Calculated properties

Q: What does r²SCAN give for KTaO3 (Cmmm)?
A: The K$_{0}$ is 149 GPa.
Measurements on KTaO3 (Pm-3m) find a bulk modulus of 230 GPa.

Task: estimate the MACE-MPA-0 (machine-learned potential) result for L12 NbAl$_{3}$.
Answer: K$_{0}$ 113 GPa

Q: What does BLYP give for La2Se2HF (P-6m2)?
A: The K$_{0}$ is 66 GPa.

Q: What does PET-OMat-S+D3(BJ) (machine-learned potential) give for Sr$_{2}$CaBr$_{6}$ (No. 12)?
A: The K$_{0}$ is 20 GPa.

Task: estimate the PET-OMat-S (machine-learned potential) result for Ir$_{7}$Pt (No. 42).
Answer: K$_{0}$ 321 GPa

Task: estimate the PET-OMAD-S (machine-learned potential) result for WTiSn2Te8 (C2/m).
Answer: K$_{0}$ 20 GPa

Q: What does PET-OMat-S (machine-learned potential) give for SC16 GaAs?
A: The K$_{0}$ is 56 GPa.
Experiment gives GaAs (phase not stated) a bulk modulus of 75.5 GPa (298 K, cubic, from single-crystal elastic constants).

Q: What does PET-MAD-S 1.6 (machine-learned potential) give for Ag$_{2}$ZnBr$_{4}$ (No. 39)?
A: The K$_{0}$ is 17 GPa.

Task: estimate the MACE-MPA-0 (machine-learned potential) result for MnFe$_{4}$Co$_{2}$Pd (No. 139).
Answer: K$_{0}$ 165 GPa

Q: What does EAM (force field) give for Ni7Au2 (P-31m)?
A: The K$_{0}$ is 141 GPa.

Q: What does GGA-PBEsol give for CsRbPdSi$_{2}$ (No. 156)?
A: The K$_{0}$ is 19 GPa.

Task: estimate the GGA-PBEsol result for YGeTaO$_{6}$ (No. 163) (lattice parameters set to YTiTaO$_{6}$ values).
Answer: K$_{0}$ 153 GPa

Task: estimate the GGA-PBEsol result for FeSbP (No. 31).
Answer: K$_{0}$ 149 GPa

Q: What does PET-MAD-S 1.6 (machine-learned potential) give for Cs2HfClBr5 (I4mm)?
A: The K$_{0}$ is 12 GPa.

Task: estimate the r²SCAN result for RhIn$_{2}$ (No. 62).
Answer: K$_{0}$ 86 GPa

Q: What does HSE give for rock salt SrO (No. 225) (remark: doubtful)?
A: The K$_{0}$ is 92 GPa.
When SrO (Fm-3m) is measured, the bulk modulus is 88 GPa (rocksalt, adiabatic).

Task: estimate the MACE-MPA-0 (machine-learned potential) result for MgLa$_{2}$CoCd (No. 123).
Answer: K$_{0}$ 39 GPa

Q: What does GGA-PBEsol give for Y2Ni5Si2 (P4/mmm)?
A: The K$_{0}$ is 138 GPa.

Q: What does EAM (force field) give for PtNi$_{8}$ (No. 139)?
A: The K$_{0}$ is 195 GPa.

Q: What does SevenNet-0+D3(BJ) (machine-learned potential) give for Sr$_{3}$VN$_{3}$ (No. 63)?
A: The K$_{0}$ is 63 GPa.

Task: estimate the PET-OMAD-S (machine-learned potential) result for W2AlInS8 (Cm).
Answer: K$_{0}$ 55 GPa

Q: What does HSE give for TaCoSi (No. 166)?
A: The K$_{0}$ is 200 GPa.

Q: What does GGA-PBEsol give for MoIr$_{3}$Al$_{2}$ (No. 123)?
A: The K$_{0}$ is 275 GPa.

Q: What does r²SCAN give for Cd$_{4}$HgSTe$_{4}$ (No. 160)?
A: The K$_{0}$ is 43 GPa.